Computed values

PBE0 run on HfO2 in Pca21, Al on Hf's site next to Y on Hf's site finished: binding energy (positive if they attract) (Al_Hf(0) + Y_Hf(0) → Al_Hf–Y_Hf(0)) = 1.35 eV, binding energy (positive if they attract) (Al_Hf(-1) + Y_Hf(-1) → Al_Hf–Y_Hf(-2)) = 0.00 eV
DFT-r2SCAN run on monoclinic ZrO2 in P2_1/c, C_O-V_O (remark: C_O–v_O(+6) may not be converged; the host may rearrange around C_O(+4)) finished: binding energy (positive if they attract) (C_O(+4) + v_O(+2) → C_O–v_O(+6)) = -0.24 eV